First-principles data

compound  space group  case  method  remark  result
tantalum molybdenum nitride TaMoN  P4/nmm, #129  (100) surface, thickness t = 4.6 Å  r²SCAN  doubtful: it includes the strain energy of another functional's geometry  E_surf 3.33 J/m^2
Sn₂SSe  Pmn2₁, #31  neutral antisite S on the Se sublattice, 32-atom host supercell, chemical potentials taken from the elemental phases  SevenNet-0 (machine-learned potential)  doubtful: it includes the strain energy of another functional's geometry  defect formation energy 0.02 eV
ZnCd₄S₃Se₂  Imm2, #44  -  PET-OMAD-S (machine-learned potential)  -  enthalpy of formation -0.63 eV atom⁻¹
B₄N₃P (010) surface  Cm, #8  thickness t = 6.5 Å  PBEsol  -  E_surf 0.98 J/m^2